First-principles data

Bi1 Ca1 Pd1(110) slab (F-43m), 9.5 Å thin film
functional: DFT-r2SCAN
work function: 3.5 eV

In1 Pt5(010) slab (C2/m), 8.5 Å thin film
functional: HSEsol
work function: 5.4 eV